Formula; Space group; Case; Method; Calculated E_g [eV]
MgCoGa₂; -; thin (010)-oriented layer, thickness t ≈ 7 Å (ordered-cell indices), Sn substitution at the outermost Ga sites; TM; 0.00
(100)-oriented tetragonal CeRh₂Ge₂ surface; No. 139; 4.1 Å thin film; EV93; 0.00
Al2CS; I-42d; (110) surface, 5.3 Å film; r2SCAN+D3(BJ); 1.25
(100)-oriented tetragonal V₂PtSi₂ surface; No. 127; 9.3 Å thin film; hybrid DFT (HSE06); 0.00